DFT results

* AgSmSb2 (P4/nmm): DFT (r2SCAN) (remark: 4f moments left out) net spin moment 0.00 μB/atom
* Al3La2I12Cl3 (P21): DFT (r2SCAN) net spin moment 0.00 μB/atom
* Pa3Ge7Si2 (P4/mmm): DFT (r2SCAN) net spin moment 0.00 μB/atom
* CsRh5ZnP2 (P4/mmm): DFT (r2SCAN) net spin moment 0.00 μB/atom
* Li4MnO3 (Imm2): DFT (r2SCAN) net spin moment 0.00 μB/atom
* SnLa2Se4 (I-42d): r2SCAN+rVV10 net spin moment 0.00 μB/atom
* AuK3Si4 (Pmmn): DFT-PBE net spin moment 0.00 μB/atom
* WNa2O4 (P2/c): DFT-PBE net spin moment 0.00 μB/atom
* PtCo2O5 (C2/c): r2SCAN+U net spin moment 0.00 μB/atom
* Mg2BaSb2 (P-3m1): hybrid DFT (HSE06) net spin moment 0.00 μB/atom
* Al5Lu4Eu2 (I4/mmm): DFT (r2SCAN) net spin moment 1.35 μB/atom
* Ni8Te3 (P-3m1): r2SCAN+rVV10 (remark: the magnetic order is undecided) net spin moment 0.04 μB/atom
* BaCsAsS4 (P21/m): DFT-PBE net spin moment 0.00 μB/atom
* Mo2Fe2O9 (Immm): r2SCAN+U net spin moment 0.00 μB/atom
* V2PO4N (Fdd2): r2SCAN+rVV10 net spin moment 0.00 μB/atom
* Co2MnB3 (Pnma): DFT (r2SCAN) net spin moment 0.00 μB/atom
* RuUSi (Pnma): DFT (r2SCAN) net spin moment 0.00 μB/atom
* Mo2O4F (C2/c): r2SCAN+U net spin moment 0.00 μB/atom
* Hf6Rh7Al16 (Fm-3m): DFT (r2SCAN) net spin moment 0.00 μB/atom
* GaNaB2O5 (Cc): DFT (r2SCAN) net spin moment 0.00 μB/atom
* AlPtCu2 (F-43m): DFT-PBE net spin moment 0.00 μB/atom
* TaMoOsP2 (P63mc): DFT-PBE net spin moment 0.00 μB/atom
* CaLi2 (Fm-3m): DFT (r2SCAN) net spin moment 0.00 μB/atom
* SrTl2 (P63/mmc): DFT-PBE net spin moment 0.00 μB/atom